Within PBEsol, YHOSe (110) [P2$_1$/m, No. 11] (film 12.5 angstroms in thickness) is found to have an electron affinity of 1.90 eV.

ordered Hg$_{0.75}$Zn$_{0.25}$S (010) [Cm, No. 8] (film 6.1 angstroms in thickness) was studied in PBEsol, where its electron affinity equals 4.51 eV.

Ruddlesden-Popper distrontium titanate (100) (film 5.8 angstroms in thickness) was studied in HISS, where its electron affinity equals 1.25 eV.

Within sX-LDA, a sheet of Ge2Si10H3 (with Br for the outermost H) is found to have an electron affinity of 4.99 eV.

Within r²SCAN, CuGeNO (010) [Pmc2$_1$, No. 26] (film 13.5 angstroms in thickness) is found to have an electron affinity of 4.76 eV.

HgZnSSe (110) [P222$_1$, No. 17] (film 8.1 angstroms in thickness) was studied in HISS, where its electron affinity equals 3.98 eV.

Within HSE06, BeZnS$_2$ (11-20) [Cm, No. 8] (film 7.2 angstroms in thickness) is found to have an electron affinity of 2.72 eV.

Within r²SCAN, a freestanding sheet of Ta$_2$W$_2$S$_7$Se [Cm, No. 8] (number of layers: 1) (remark: doubtful) is found to have an electron affinity of 5.71 eV.

A freestanding sheet of RhGaSe$_3$ [P2$_1$/m, No. 11] (3-layer-thick film) was studied in r2SCAN+D3(BJ), where its electron affinity equals 4.72 eV.

Within WC, GaAlAsSb (010) [Pmm2, No. 25] (film 10.5 angstroms in thickness) is found to have an electron affinity of 4.15 eV.

CuCdAlTe$_3$ (010) [Cm, No. 8] (film 8.7 angstroms in thickness) was studied in HSE06, where its electron affinity equals 3.40 eV.

Within r²SCAN, the (11-20) surface of Y2CF2 [P-3m1] (7.3 Å film) is found to have an electron affinity of 1.60 eV.